Calculated properties

Formula, Symmetry, System, Method, Remark, Single-mode anharmonic fundamental ν01 [cm⁻¹], Anharmonic first-overtone frequency [cm⁻¹], Anharmonic fundamental wavenumber with deuterium substituted for hydrogen [cm⁻¹], ν(H)/ν(D) (anharmonic), Relative anharmonic correction to the harmonic frequency [%]
h-BN, P63/mmc, "B on N's site next to interstitial H, at the measured lattice, charge 0, Cs symmetry, local vibrational mode: the only one, mainly a stretch of B-H", r2SCAN, the neighbours' giving way would lower it by roughly 1%, 2286, 4506, 1707, 1.339, -2.9
GaAs (gallium arsenide), -, "S substituting for As next to the H interstitial, charge 0, C3v symmetry, local vibrational mode: the highest of 4, mainly a stretch of Ga-H", r2SCAN, the neighbours' giving way would lower it by roughly 1%, 1665, 3270, 1196, 1.392, -3.6